hybrid DFT (HSE06) gives a Si dangling bond (backed by three Si) with B in place of the Si near the interface of nitrided SiO2 on Si(001) (d_int = 1.4 Å (in Si, from interface #1)) (remark: one site in one model; this method missed its lab check) a Fermi-contact term A_iso for B-11, atom of highest spin density, q = -1 of 58.8 MHz.